Calculated properties

rhombohedral barium titanate (R3m), Ag incorporated on the Ti sublattice; r²SCAN with HSE06 band edges (remark: less sure for a partly filled d or f shell; a charge may not be stable; the host's gap is unsure); charge-state transition level (1+/0) referenced to the VBM: 1.01 eV; charge-state transition level (1+/0) under the CBM: 2.95 eV; charge-state transition level (0/1-) referenced to the VBM: 1.07 eV; charge-state transition level (0/1-) under the CBM: 2.89 eV
ferroelectric lithium tantalate, Au incorporated on the Ta sublattice; DD-RSH-CAM (remark: spin-orbit coupling matters here, and is left out; less sure for a partly filled d or f shell; a charge may not be stable; the carriers may be the host's own); charge-state transition level (4+/3+) referenced to the VBM: 1.50 eV; charge-state transition level (4+/3+) under the CBM: 5.04 eV; charge-state transition level (3+/2+) referenced to the VBM: 1.70 eV; charge-state transition level (3+/2+) under the CBM: 4.84 eV; charge-state transition level (2+/1+) referenced to the VBM: 1.89 eV; charge-state transition level (2+/1+) under the CBM: 4.65 eV